DFT results

formula  case  method  remark  ionization energy [eV]
BiSbTe$_3$  nanosheet  DFT (PBE)  -  5.16
ScSbSeTe2  sheet, -2.4% biaxial strain in its plane  DFT (PBEsol)  doubtful  5.55
WMoSe$_4$  nanosheet, isotropic in-plane strain of -2.4%  DFT (PBEsol)  -  5.16
Bi2Sb4Se6Te3  sheet, -1.2% biaxial strain in its plane  DFT (PBE)  -  5.53